Calculated properties

Zn3SeTe2 in P-4m2 | mBJ | computed E_gap 2.25 eV
Gd2Si2O7 in C2/m, at 5 GPa | DFT (PBEsol) | magnetic moment per atom 1.27 Bohr magnetons per atom
B19 VPt, -0.8% uniaxial strain parallel to [010] | HSE06 hybrid DFT (remark: without LO-TO splitting) | top zone-centre optical mode 257 cm⁻¹
Mg5SeS2Te2 in Imm2 | r2SCAN meta-GGA | average electron effective mass 0.25 m_0
TiSiO4 in Pnc2, no. 30 | SevenNet-0+D3(BJ) (machine-learned potential) (remark: without LO-TO splitting) | top zone-centre optical mode 850 cm⁻¹
Ca2Li3Ga in Cm, no. 8 | r2SCAN meta-GGA | room-temperature resistivity 51.3 μΩ·cm
YZrSb in P4/nmm, no. 129 | optB88-vdW | atomic volume 25.4 A^3/atom
La2C2N4ClF in Pm, no. 6 | DFT (PBEsol) | formation enthalpy -1.48 eV per atom